Simulation summary

In<sub>3</sub>S<sub>4</sub> (I4<sub>1</sub>/amd), Ge replacing In (6-fold site), 1-in-12 replacement by PET-OMat-S (machine-learned potential) => substitution energy 0.49 eV
Nb<sub>2</sub>Ta<sub>3</sub>V<sub>2</sub>C<sub>7</sub> (R3m) by DFT (PBEsol) => elastic stiffness constant C<sub>33</sub> 554.1 GPa, elastic stiffness constant C<sub>44</sub> 252.2 GPa, ν (Hill average) 0.228